Calculated properties

Mo2WV2 (R-3m, #166) | PBEsol + spin-orbit coupling | plasma energy: 6.1 eV | root mean square Fermi speed: 0.60 ×10⁶ m/s | states of both spins at Fermi level: 0.58 per eV per atom | electron phonon coupling lambda: 0.25 | transport electron phonon coupling: 0.25 | phonon energy below which half of the transport coupling lies: 28 meV
Ir2SmGe2 (P4/nmm, #129) | r²SCAN | plasma energy: 4.0 eV | root mean square Fermi speed: 0.48 ×10⁶ m/s | states of both spins at Fermi level: 0.48 per eV per atom | electron phonon coupling lambda: 0.70 | transport electron phonon coupling: 0.73 | phonon energy below which half of the transport coupling lies: 9.6 meV